First-principles data

interstitial F at the (101) twin boundary of C54-TiSi2, 2.49 solute atoms per nm², with a the shortest axis and c the longest by LAK + Landauer transport (remark: the same calculation in r2SCAN missed its lab check on pure metals' clean boundaries; may not be converged) -> change in specific resistance relative to the clean grain boundary 0.529 fΩ m², specific resistance 1.49 fΩ m², average probability of electron reflection 49.2 %, areal Landauer conductance 0.3291 ×10¹⁵ S/m²
IrF5* + AlH3F* → IrHF5* + AlH2F* on Ir(111) by harmonic transition-state theory on r²SCAN+rVV10//rev-vdW-DF2 (remark: the same calculation in rev-vdW-DF2 missed its lab check on barriers; a bond is so stretched that an adsorbate may be little more than its pieces; the barrier may be far too high, as the path may not begin at the reactant's lowest pose; no saddle, and the path may rise further) -> log10 of the forward rate coefficient in s⁻¹ per surface site at 200 °C, for unit coverages of the reactants -15.5, log10 of the forward rate coefficient in s⁻¹ per surface site at 300 °C, for unit coverages of the reactants -10.6, log10 of the forward rate coefficient in s⁻¹ per surface site at 400 °C, for unit coverages of the reactants -7.2, base-10 logarithm of the per-site reverse rate constant in s⁻¹ at 300 °C and unit coverages -2.9
indium gallium oxide (amorphous, 1 In per 1 Ga), O atom (of a hydroxyl; neighbours Ga at 1.96 Å (which has 5 O), In at 2.09 Å (6 O); H at 1.008 Å; 1.01 Å from the defect) at interstitial H (charge +1; as a hydroxyl; nearest metals Ga at 2.5 Å, Ga at 2.7 Å, In at 2.7 Å, In at 2.7 Å and Ga at 2.8 Å) by HSE06 ΔSCF on r²SCAN geometries (remark: a learned potential made the glass; without the cell's charged background, about 0.2 eV higher per unit of positive charge) -> O 1s XPS binding energy shift vs. the mean over O atoms in the defect-free film 1.12 eV
amorphous InGaZnO_x (In/Ga/Zn molar ratio 2/2/1), O atom (bonded to 3 In and 1 Ga at 1.94 to 2.34 Å), defect-free, quenched sample 7 by LAK on r²SCAN geometries (remark: such values missed their lab check; a learned potential made the glass) -> ¹⁷O C_Q -2.50 MHz
elementary step Ru(cyclo[CCHCHCHCH])(C2H5)(CO)2(ads) → Ru(C2H5)(CO)2(ads) + cyclo[CCHCHCHCH](ads) on the Ru(0001) surface by harmonic transition-state theory on optB88-vdW//rev-vdW-DF2 (remark: the same calculation in rev-vdW-DF2 missed its lab check on barriers) -> base-10 logarithm of the per-site reverse rate constant in s⁻¹ at 300 °C and unit coverages 6.6
amorphous InGaZnO_x (In/Ga/Zn molar ratio 3/1/1), O atom (bonded to 3 In and 1 Zn at 1.98 to 2.44 Å), defect-free, quenched sample 3 by r2SCAN meta-GGA (remark: such values missed their lab check; a learned potential made the glass) -> ¹⁷O C_Q 1.72 MHz, EFG tensor asymmetry 0.46
wurtzite gallium nitride [P6_3mc], O–Zn defect pair (ON–ZnGa), charge 0, atom: Ga with 3 N at 1.92 to 1.93 Å and 1 O at 1.96 Å, 2.0 Å from the defect by HSE06 ΔSCF on r²SCAN geometries (remark: such values missed their lab check, which had only other elements) -> Ga 2p BE shift vs. pristine crystal 0.47 eV
free pair of neutral argon and technetium atoms, lowest electronic state found, spin-unrestricted by scalar-relativistic ωB97M-V (remark: unlike r2SCAN's) -> number of spin-up minus spin-down electrons with the atoms 0.35 Å apart 1, number of spin-up minus spin-down electrons with the atoms 0.4 Å apart 1, number of spin-up minus spin-down electrons with the atoms 1 Å apart 1, number of spin-up minus spin-down electrons with the atoms 2 Å apart 3
alpha-germanium, divacancy (V2) (VGe–VGe), at the measured lattice, charge -3, spin 1/2, about C1 symmetry, nucleus: Ge with 3 Ge at 2.50 to 2.52 Å, 5.36 Å from the atom with the most spin by HSE06 hybrid DFT (remark: probably depends on the cell's size; sensitive to the k-mesh) -> ∫(ρ↑ − ρ↓) dV over the atom's Voronoi cell 0.025 electrons, l = 0 projected spin population in the atom's PAW sphere 0.013 electrons, PAW-sphere p spin population of the atom 0.010 electrons, Nd↑ − Nd↓ in the atom's PAW sphere -0.001 electrons
F at the Σ3 (112)[1-10] symmetric tilt grain boundary in bcc W, most stable interstitial site, one solute atom per 0.74 nm² by r2SCAN meta-GGA (remark: this method missed its lab check) -> segregation energy relative to a substitutional site in bulk W (negative = favorable segregation) -0.94 eV
In_4/h-BN monolayer, lowest form found, unreacted with the surface by r²SCAN+rVV10 (remark: this method missed its lab check) -> average adatom–adatom binding energy per atom of the cluster, isolated-adatom reference (positive = attractive) 1.14 eV, adatom detachment energy (one atom, final state an isolated adatom) 1.90 eV, average binding energy per atom of the supported cluster, free-atom reference (positive = bound) 1.46 eV, fragmentation energy into adsorbed clusters of 2 and 2 atoms 1.89 eV
gas-phase dissociation CF3CH2CHF2⁻ (rearranged) → CF3CH2CHF⁻ + F, parent molecule: 1,1,1,3,3-pentafluoropropane by ωB97M-V//ωB97X-D3(BJ) (remark: not checked against measurements; the ion is at best metastable) -> dissociation energy D_0 3.88 eV